| Formula | Symmetry | Method | Remark | Result |
|---|---|---|---|---|
| Rb2CdThSe4 (rubidium cadmium thorium selenide) | P2/m | TASK | - | directionally averaged hole effective mass (harmonic mean) 0.814 m_0 |
| Mg4 O8 Si1 Sn1 | I-4 | PBEsol+D3(BJ) | doubtful | directionally averaged hole effective mass (harmonic mean) 3.482 m_0 |
| RbCsMgBr3Cl | Imm2 | TASK | doubtful | directionally averaged hole effective mass (harmonic mean) 2.955 m_0 |
| Br1 Cl3 I4 Se4 | P1 | LDA | - | directionally averaged hole effective mass (harmonic mean) 0.826 m_0 |
| ordered GaP0.6As0.4 | Imm2 | r²SCAN | - | directionally averaged hole effective mass (harmonic mean) 0.211 m_0 |
| Ca2SnTe3 (calcium tin telluride) | Immm | TASK | - | directionally averaged hole effective mass (harmonic mean) 0.290 m_0 |
| Cs2KInBr4 (cesium potassium indium bromide) | P2/m | LDA | - | directionally averaged hole effective mass (harmonic mean) 1.172 m_0 |
| AuAlS2 (gold aluminum sulfide) | Pccm | LDA | doubtful: it relaxed to a cell whose proportions differ from the given one's by over 8% | directionally averaged hole effective mass (harmonic mean) 0.274 m_0; relative total energy (R-3m phase taken as zero) 85.57 meV per atom |